compound  method  bulk modulus [GPa]  expt.
fcc Ca  vdW-DF-cx  17  bulk modulus 17 GPa (fcc)
zinc-blende CuBr  optB88-vdW  46  bulk modulus 38.7 GPa